Calculated properties

Hf2TiS4Se2 in Cm, +0.5% biaxial strain in the (001) plane | MACE-MPA-0+D3(BJ) (machine-learned potential) | V/N 22 A^3/atom